{"compound": "OH-terminated α-cristobalite SiO2(101), 4.9 single SiOH/nm²", "system": "reaction O-W(NtBu)2(NMe2)* + O3 → O-W(NtBu)2(NMeCH2-OOOH)* (oxidant's insertion; following O-H* + W(NtBu)2(NMe2)2 → O-W(NtBu)2(NMe2)* + HNMe2; the grafted W is bonded to one O of the surface), 1.63 nm² cell", "method": "transition-state theory on rev-vdW-DF2//r²SCAN+rVV10", "remark": "not checked against measurements; a higher saddle may lie on the way; a lower path may exist; an electron probably moves on adsorption; one determinant describes ozone poorly; the surface has already gained unpaired spins", "log k (base 10, s⁻¹) referenced to the adsorbed state, T = 100 °C": 10.0, "log k (base 10, s⁻¹) referenced to the adsorbed state, T = 200 °C": 10.8, "log k (base 10, s⁻¹) referenced to the adsorbed state, T = 300 °C": 11.3, "log k (base 10, s⁻¹) referenced to the adsorbed state, T = 400 °C": 11.6}
{"compound": "otherwise H-covered 3C-SiC(001)-2×1", "system": "reaction SiH3* → SiH2* + H* (decomposition of an adsorbed fragment; the group's H moves to a surface Si atom that is bonded to its site) at the two atoms of one dimer (Si-SiH3 and bare Si), 1.52 nm² cell", "method": "transition-state theory on r²SCAN+rVV10", "remark": "this method missed its lab check on barriers", "lg(k/s⁻¹) at 1100 °C": 9.2, "lg(k/s⁻¹) at 1350 °C": 9.8, "lg(k/s⁻¹) at 1600 °C": 10.3}
{"compound": "clean Si(111) 2×2 surface with Si adatoms", "system": "reaction SiH2Br2(g) → SiH2Br* + Br* (dissociative adsorption; SiH2Br goes to the Si rest atom and Br to the Si adatom) at an adatom and the nearest rest atom (bare Si and bare Si), 1.54 nm² cell", "method": "transition-state theory on HSE06-D3(BJ)//r²SCAN+rVV10", "remark": "r2SCAN+rVV10 missed its lab check on barriers; a lower path may exist", "log k (base 10, s⁻¹) referenced to the adsorbed state, T = 800 °C": 10.7, "log k (base 10, s⁻¹) referenced to the adsorbed state, T = 1000 °C": 11.0}
{"compound": "(0001) surface of β-Si3N4 terminated by OH (6.0 nm⁻²) and NH (6.0 nm⁻²)", "system": "etch step (*N)Si(OH)3 + H2O(g) + H2O(g) → *NH + H2O(g) + Si(OH)4(g) (H2O breaking the last Si-N back bond, with a second H2O as the proton's relay; once the site has reacted with 2 H2O), 1.50 nm² cell", "method": "transition-state theory on rev-vdW-DF2//r²SCAN+rVV10", "remark": "r2SCAN+rVV10 missed its lab check on barriers; a higher saddle may lie on the way; the reference surface relaxed to a lower form; the surface is metastable, as it has a lower form", "decadic logarithm of the barrier-crossing rate constant in s⁻¹ from the adsorbed state at 25 °C": -17.8, "decadic logarithm of the barrier-crossing rate constant in s⁻¹ from the adsorbed state at 250 °C": -5.8, "decadic logarithm of the barrier-crossing rate constant in s⁻¹ from the adsorbed state at 600 °C": 0.5}
{"compound": "silicon (001)-2x1 passivated with hydrogen except at the sites involved", "system": "reaction GeCl3* + H* → GeCl2* + HCl(g) (elimination from an adsorbed fragment; the group's Cl leaves with the other site's H) at neighbouring atoms of two dimers in one row (Ge-GeCl3 and Ge-H), 2.36 nm² cell", "method": "transition-state theory on RPBE//r²SCAN+rVV10", "remark": "not checked against measurements; its electronic state is in doubt; the products lie above the transition state", "log₁₀[k(400 °C)/s⁻¹] for the barrier-crossing step": 0.8, "log₁₀[k(600 °C)/s⁻¹] for the barrier-crossing step": 3.9, "log₁₀[k(800 °C)/s⁻¹] for the barrier-crossing step": 5.9, "log₁₀[k(1000 °C)/s⁻¹] for the barrier-crossing step": 7.2}
{"compound": "hydroxylated β-Ga2O3(010), with 5.8 terminal OH and 5.8 bridging OH per nm²", "system": "reaction OH* + phenol → OPh* + H2O (surface group's replacement), 1.37 nm² cell", "method": "transition-state theory on ωB97M-V//r²SCAN+rVV10", "remark": "not checked against measurements; the barrier may be largely the molecule's release from another site; the products lie above the transition state", "log k (base 10, s⁻¹) referenced to the adsorbed state, T = 100 °C": 4.9, "log k (base 10, s⁻¹) referenced to the adsorbed state, T = 200 °C": 6.6, "log k (base 10, s⁻¹) referenced to the adsorbed state, T = 300 °C": 7.7, "log k (base 10, s⁻¹) referenced to the adsorbed state, T = 400 °C": 8.5}
{"compound": "hydroxylated α-Al2O3(0001) with 15.3 bridging OH/nm²", "system": "reaction O-H* + O-SiH(NMe2)2* → (O)2SiH(NMe2)* + HNMe2 (later ligand exchange; following O-H* + SiH(NMe2)3 → O-SiH(NMe2)2* + HNMe2; the grafted Si is bonded to one O of the surface), 1.37 nm² cell", "method": "transition-state theory on ωB97M-V//r²SCAN+rVV10", "remark": "r2SCAN+rVV10 missed its lab check on barriers; a higher saddle may lie on the way; a lower path may exist", "lg(k/s⁻¹) at 100 °C": 0.0, "lg(k/s⁻¹) at 200 °C": 2.6, "lg(k/s⁻¹) at 300 °C": 4.3, "lg(k/s⁻¹) at 400 °C": 5.5}
{"compound": "hydroxylated TiO2 (anatase) (001), 4.7 terminal OH/nm^2", "system": "reaction O-H* + Sn(NMe2)4 → O-Sn(NMe2)3* + HNMe2 (first ligand exchange), 1.28 nm² cell", "method": "transition-state theory on HSE06-D3(BJ)//r²SCAN+rVV10", "remark": "r2SCAN+rVV10 missed its lab check on barriers; a barrierless path may exist; a higher saddle may lie on the way; the saddle covers only a later part of the step", "log k (base 10, s⁻¹) relative to the beginning of the reaction pathway, T = 100 °C": 12.0}
{"compound": "otherwise hydrogen-terminated Ge(001) 2x1 surface", "system": "reaction GeH3C4H9(g) → GeH2C4H9* + H* (dissociative adsorption) at the two atoms of one dimer (bare Ge and bare Ge), 2.56 nm² cell", "method": "transition-state theory on HSE06-D3(BJ)//r²SCAN+rVV10 with a ωB97M-V cluster correction", "remark": "r2SCAN+rVV10 missed its lab check on barriers", "log k (base 10, s⁻¹) referenced to the adsorbed state, T = 300 °C": 6.7, "log k (base 10, s⁻¹) referenced to the adsorbed state, T = 400 °C": 7.5, "log k (base 10, s⁻¹) referenced to the adsorbed state, T = 500 °C": 8.1}
{"compound": "hydroxylated m-HfO2(-111) (2.3 terminal OH nm⁻², 2.3 bridging OH nm⁻²)", "system": "reaction O-H* + AlHMe2 → O-AlMe2* + H2 (first ligand exchange), 1.31 nm² cell", "method": "transition-state theory on r²SCAN+rVV10", "remark": "this method missed its lab check on barriers", "decadic logarithm of the unimolecular rate constant (s⁻¹) for reaction of the adsorbed complex at 100 °C": 2.7, "decadic logarithm of the unimolecular rate constant (s⁻¹) for reaction of the adsorbed complex at 200 °C": 5.0, "decadic logarithm of the unimolecular rate constant (s⁻¹) for reaction of the adsorbed complex at 300 °C": 6.5, "decadic logarithm of the unimolecular rate constant (s⁻¹) for reaction of the adsorbed complex at 400 °C": 7.6}